With DFT-LDA, we obtain for a (111)-oriented cubic YSn₃ surface (space group #221) (film thickness 8.0 Å) a WF of 4.15 eV.

Calculations on a neutral vacancy on the selenium sublattice (site 4 of 4) in monoclinic ordered Ta₀.₂₅Nb₀.₇₅Se₂ (space group #10) (vs. pure elements, 24 atoms/cell) with SevenNet-l3i5 (machine-learned potential) yield a ΔEf of 2.56 eV.

Calculations on a (112̄0)-oriented trigonal Zn₃SSeTe surface (space group #156) (film thickness 4.0 Å) with DFT (PBEsol) yield an average nearest-neighbor distance of 2.344 angstrom, a film thickness measured between the outermost atomic centers of 2.875 angstrom and a minimum distance between any two atoms of 2.245 angstrom.

Calculations on a neutral vacancy on the germanium sublattice in a sheet of GeSb₂Se₂Te₂ (supercell size: 28 atoms) with r²SCAN+rVV10 (remark: doubtful) yield an ionization potential (IP) of 5.91 eV.